DFT results

* TlCuPO4 [C2/c, monoclinic]: r2SCAN+U principal EFG component V_zz at the P site -3.12 ×10²¹ V/m², phosphorus electric field gradient (EFG) asymmetry parameter 0.92
* Ca4ScPd5 [P4/mmm]: r²SCAN lightness (L*) 83, a* 2, b* 17, chroma (C*_ab) 17
* Sc3Mg2Ag [P4/mmm, tetragonal]: r²SCAN atomic volume 22.1 Å³ per atom
* Nb4SnC2Se [P-6m2, hexagonal]: r²SCAN energy width ΔE of the hyperbolic window 0.00 eV, mean imaginary dielectric constant ε₂ due to interband transitions at wavelengths of 800 to 2500 nm 40